{"formula": "RbNaMo2O4", "sg": "P2/m", "xc": "r2SCAN+U", "bulk modulus [GPa]": 105}